LaPtAs (P6₃/mmc) by SevenNet-0 (machine-learned potential) → E_f -1.3 eV per atom
Fe₅Sn (P3̄m1) by MS2 → mean density of states in a window of roughly ±0.2 eV centred on EF 0.646 states/eV per atom, spin polarization around the Fermi energy -35.29 %, maximum site-projected spin moment 2.631 Bohr magnetons
Cu₃BiS₄ (I4̄2m) by r2SCAN+SOC → mean density of states in a window of roughly ±0.4 eV centred on EF 0.589 states/eV per atom
TiTa2V3C3 (P3m1) by PET-OMat-S (machine-learned potential) → lowest optical phonon frequency at Γ (imaginary shown as negative) 46.16 cm-1
BaMoO₄ (I4₁/amd) by PBEsol → long-wavelength refractive index n∞ averaged over polarisation directions 1.790, birefringence (ne − no) 0.133
RuAl₂ (I4/mmm) by r2SCAN → bulk elastic modulus 185 GPa
Hf3NbC2N2 (P-6m2), on the lattice of Hf3ZrC2N2 by r2SCAN → basal-plane resistivity due to electron-phonon scattering at 300 K 37.51 μΩ-cm, ρph(300 K) along c 39.95 μΩ-cm, dimensionless electron–phonon coupling λel-ph 0.447, electron mean free path at 300 K 6.027 nm
ordered Sr₀.₅Ca₀.₅AuGa (P3̄m1), uniaxially strained by +1.5% along [11̄00] by HSE06 → mean density of states in a window of roughly ±0.2 eV centred on EF 0.436 states/eV per atom, strain-induced change in total energy 1.001 meV/atom, σ (uniaxial, tension positive) 1.130 GPa
Ag₂Al₅ (C2/m) by r2SCAN+rVV10 → V/N 16 A^3/atom
rock-salt PbSe (Fm3̄m) by LDA (remark: without LO-TO splitting) → highest optical phonon frequency at Γ 40 cm-1 [experiment: zone-centre TO phonon 5.4 meV (far-infrared reflection)]
AlGaSe5 (I-4) by PBEsol+D3(BJ) → V/N 22 A^3/atom
Ca₃Ga₂O₆ (I4/mmm), under an applied pressure of 3 GPa by r2SCAN+D3(BJ)-ATM (remark: without LO-TO splitting) → highest optical phonon frequency at Γ 724 cm-1